r²SCAN+U predicts that NiSnSi2O6 (C2/c) has a bulk modulus K of 122 GPa. r2SCAN gives SmMnSb2 (P4/nmm) a bulk modulus K of 67 GPa.